Task: estimate the DFT-r2SCAN result for a H interstitial defect (H_i) in Ti2Nb2C3 in C2/m, no. 12.
Answer: binding energy of a single interstitial H atom 0.67 eV, effective volume of one added hydrogen atom -0.1 Å^3 and net cell magnetic moment change ΔM for one added H atom 0.00 Bohr magnetons

Q: What does DFT-r2SCAN give for interstitial H in MgAl2SiN4 in Pmn21 (remark: in a cell of 32 atoms)?
A: The binding energy of a single interstitial H atom is -2.89 eV and the effective volume of one added hydrogen atom is 2.4 Å^3.

Q: What does DFT-r2SCAN give for interstitial H in Fe6AlGe in P-6m2?
A: The binding energy of a single interstitial H atom is -0.07 eV, the effective volume of one added hydrogen atom is 1.5 Å^3, the net cell magnetic moment change ΔM for one added H atom is -0.37 Bohr magnetons and the drop in the cell's total magnetization with one H atom added is 0.37 Bohr magnetons.